First-principles data

Calculations on a free-standing (110) slab, 0.43 nm thick, of trimolybdenum silicide (Mo3Si) (Pm-3n) (atomic layers: 5, termination: Si on both faces) with DFT (r2SCAN) yield a g(EF), electronic density of states per atom at the Fermi level of 0.658 states/(eV atom).
With PBEsol on rescaled r2SCAN geometries, we obtain for a free-standing (110) slab, 1.12 nm thick, of molybdenum (Mo) (Im-3m) (5 atomic layers thick, top surface covered by an ordered fluorine overlayer at 7.1 atoms nm⁻²) a N(EF) per atom of the conductor of 0.734 states/(eV atom).
Calculations on a free-standing (111) slab, 3.01 nm thick, of rhodium aluminide (RhAl) (Pm-3m) (atomic layers: 35, termination: Al on both faces) with RPBE on rescaled r2SCAN geometries yield a g(EF), electronic density of states per atom at the Fermi level of 0.252 states/(eV atom).
With PBEsol on rescaled r2SCAN geometries, we obtain for a free-standing (0001) slab, 4.97 nm thick, of tungsten carbide (WC) (P-6m2) (atomic layers: 35, termination: W on both faces) a g(EF), electronic density of states per atom at the Fermi level of 0.157 states/(eV atom).
With DFT (r2SCAN), we obtain for an isolated [0001] nanowire with a diameter of 0.45 nm, made of palladium silicide (Pd2Si) (P-62m) (4 atoms per unit cell, composition Pd2Si2) (remark: partly reconstructed from the ideal cut; another spin state competes) an electronic DOS per atom at the Fermi energy (smearing applied, Fermi energy in the bandgap) of 0.0009 states/(eV atom).
With LDA on PBEsol geometries, we obtain for randomly placed interstitial N atoms in MoSi2 (I4/mmm) (5.8 per 100 lattice sites) a g(EF), electronic density of states per atom at the Fermi level of 0.11 states/(eV atom).
With PBEsol + non-self-consistent spin-orbit coupling on rescaled r2SCAN geometries, we obtain for a free-standing 0.92 nm diameter [10-10] nanowire of MoP (P-6m2) (26 atoms per repeat, as Mo13P13) (remark: functionals differ widely on its moments) a g(EF), electronic density of states per atom at the Fermi level of 0.672 states/(eV atom).
With DFT (r2SCAN), we obtain for a free-standing (010) slab, 0.67 nm thick, of nickel monosilicide (NiSi) (Pnma) (4 atomic layers thick, top surface covered by an ordered hydrogen overlayer at 3.5 atoms nm⁻²) a N(EF) per atom of the conductor of 0.325 states/(eV atom).
Calculations on a free-standing (001) slab, 1.77 nm thick, of niobium arsenide (NbAs) (I41md) (12 atomic layers thick, inequivalent surfaces, Nb-terminated top covered by an ordered fluorine overlayer at 8.3 atoms nm⁻²) with RPBE on rescaled r2SCAN geometries yield a N(EF) per atom of the conductor of 0.372 states/(eV atom).
With PBEsol on rescaled r2SCAN geometries, we obtain for a free-standing (100) slab, 0.71 nm thick, of cobalt disilicide (CoSi2) (Fm-3m) (5 atomic planes, Si termination on each side, ordered Cl adsorption on the top surface at 7.1 atoms nm⁻²) a N(EF) per atom of the conductor of 0.413 states/(eV atom).
Calculations on a free-standing 1.68 nm diameter [111] nanowire of Al3Sc (Pm-3m) (92 atoms per repeat, as Al69Sc23) with DFT (r2SCAN) yield a g(EF), electronic density of states per atom at the Fermi level of 0.448 states/(eV atom).
Calculations on amorphous RuAl (melt-quenched) with LDA on PBEsol geometries (remark: one sample is partly crystalline; a learned potential made the glass) yield an electronic DOS N(εF) per atom of 0.69 states/(eV atom) and an energy above the Pm-3m crystal of 0.343 eV/atom.
Calculations on randomly placed Ni vacancies in Ni2Al3 (P-3m1) (12.0 per 100 lattice sites, or 30% of the Ni sites) with LDA on PBEsol geometries yield a g(EF), electronic density of states per atom at the Fermi level of 0.34 states/(eV atom).
Calculations on a free-standing (100) slab, 0.69 nm thick, of cobalt (Co) (Fm-3m) (4-atomic-layer-thick film) with RPBE on rescaled PBEsol geometries (remark: a lower magnetic state may have been missed) yield a g(EF), electronic density of states per atom at the Fermi level of 1.16 states/(eV atom).
Calculations on an isolated [110] nanowire with a diameter of 1.98 nm, made of aluminum (Al) (Fm-3m) (55-atom repeat unit) with DFT (r2SCAN) yield a g(EF), electronic density of states per atom at the Fermi level of 0.474 states/(eV atom).
With LDA on PBEsol geometries, we obtain for randomly distributed Cu_Al substitutional defects in copper dialuminide (CuAl2) (I4/mcm) (concentration 9% on the aluminum sublattice, 6.2 per 100 sites overall) a g(EF), electronic density of states per atom at the Fermi level of 0.38 states/(eV atom).
Calculations on an isolated [001] nanowire with a diameter of 0.56 nm, made of titanium disilicide (TiSi2) (Fddd) (a shortest and c longest, Ti5Si10 per period, 15 atoms in total) with RPBE on rescaled r2SCAN geometries (remark: partly reconstructed from the ideal cut) yield an electronic DOS per atom at the Fermi energy (smearing applied, Fermi energy in the bandgap) of 0.310 states/(eV atom).
Calculations on randomly located carbon vacancy defects (V_C) in tantalum carbide (TaC) (Fm-3m) (concentration 6% on the carbon sublattice, 2.9 per 100 sites overall) with DFT-PBEsol yield a g(EF), electronic density of states per atom at the Fermi level of 0.31 states/(eV atom).
Calculations on hydrogen atoms inserted at random interstitial positions in cobalt monosilicide (CoSi) (P213) (c = 12.0/100 per lattice site) with r2SCAN on PBEsol geometries yield a g(EF), electronic density of states per atom at the Fermi level of 0.40 states/(eV atom).
Calculations on a free-standing (112) slab, 1.14 nm thick, of titanium trialuminide (Al3Ti) (I4/mmm) (D022 structure, 5 atomic layers) with DFT (r2SCAN) (remark: magnetic here, unlike the bulk, perhaps spuriously; functionals differ widely on its moments) yield a g(EF), electronic density of states per atom at the Fermi level of 0.479 states/(eV atom).
With LDA on PBEsol geometries, we obtain for randomly placed interstitial C atoms in W (Im-3m) (12.0 per 100 lattice sites) a g(EF), electronic density of states per atom at the Fermi level of 0.55 states/(eV atom).
With DFT (r2SCAN), we obtain for a free-standing (100) slab, 0.5 nm thick, of niobium phosphide (NbP) (I41md) (3-atomic-layer-thick film) (remark: magnetic here, unlike the bulk, perhaps spuriously; functionals differ widely on its moments) a g(EF), electronic density of states per atom at the Fermi level of 0.678 states/(eV atom).
Calculations on a free-standing 0.59 nm diameter [100] nanowire of TiSi (Pnma) (12 atoms per repeat, as Ti6Si6) with PBEsol on rescaled r2SCAN geometries (remark: partly reconstructed from the ideal cut) yield an electronic DOS per atom at the Fermi energy (smearing applied, Fermi energy in the bandgap) of 0.487 states/(eV atom).
Calculations on an isolated [100] nanowire with a diameter of 1.31 nm, made of silver (Ag) (Fm-3m) (32-atom repeat unit) with RPBE on rescaled r2SCAN geometries yield a g(EF), electronic density of states per atom at the Fermi level of 0.343 states/(eV atom).
Calculations on a free-standing (110) slab, 1.35 nm thick, of rhodium metal (Rh) (Fm-3m) (10-atomic-layer-thick film) with PBEsol + non-self-consistent spin-orbit coupling on rescaled r2SCAN geometries (remark: functionals differ widely on its moments) yield a g(EF), electronic density of states per atom at the Fermi level of 1.42 states/(eV atom).
With r2SCAN on PBEsol geometries, we obtain for nitrogen atoms inserted at random interstitial positions in titanium (Ti) (P63/mmc) (c = 12.0/100 per lattice site) a g(EF), electronic density of states per atom at the Fermi level of 0.66 states/(eV atom).
With DFT (r2SCAN), we obtain for a free-standing 0.57 nm diameter [111] nanowire of Ir (Fm-3m) (12 atoms per repeat) (remark: magnetic here, unlike the bulk, perhaps spuriously; functionals differ widely on its moments) a g(EF), electronic density of states per atom at the Fermi level of 0.950 states/(eV atom).
Calculations on randomly distributed Si_Ni substitutional defects in dinickel silicide (Ni2Si) (Pnma) (concentration 9% on the nickel sublattice, 6.2 per 100 sites overall) with LDA on PBEsol geometries yield a g(EF), electronic density of states per atom at the Fermi level of 0.40 states/(eV atom).
Calculations on an isolated [111] nanowire with a diameter of 0.96 nm, made of AlIr (Pm-3m) (28 atoms per unit cell, composition Al14Ir14) with RPBE on rescaled r2SCAN geometries (remark: functionals differ widely on its moments) yield a g(EF), electronic density of states per atom at the Fermi level of 0.693 states/(eV atom).
With RPBE on rescaled r2SCAN geometries, we obtain for an isolated [100] nanowire with a diameter of 0.57 nm, made of tungsten disilicide (WSi2) (I4/mmm) (6 atoms per unit cell, composition W2Si4) (remark: partly reconstructed from the ideal cut) a g(EF), electronic density of states per atom at the Fermi level of 0.321 states/(eV atom).
Calculations on randomly placed Al vacancies in NiAl (Pm-3m) (6.1 per 100 lattice sites, or 12% of the Al sites) with r2SCAN on PBEsol geometries yield a g(EF), electronic density of states per atom at the Fermi level of 0.48 states/(eV atom).
With DFT-PBEsol, we obtain for randomly placed Li vacancies in LiAl (Fd-3m) (6.2 per 100 lattice sites, or 12% of the Li sites) a g(EF), electronic density of states per atom at the Fermi level of 0.14 states/(eV atom).